Crystal & System & Method & Remark & ΔE_sub of Al relative to the most stable Al state there [eV] & ΔE(Al_Cu–V_Cu) vs. the lowest-energy Al configuration there [eV] \\
\hline
Al diffusion along the Σ5 twist grain boundary on the (001) plane of fcc Cu & - & PBEsol & the same calculation in r2SCAN missed its lab check & 0.00 & 0.60 \\
Al diffusion along the coincidence interface of Cu(111) with two sheets of 2H-MoS2 & 19:12 supercell match, relative rotation 6.6°, with the strain (-0.2% and -0.2%) applied to MoS2 & RPBE+D4 & the same calculation in r2SCAN missed its lab check; an idealized interface & 0.00 & 0.68 \\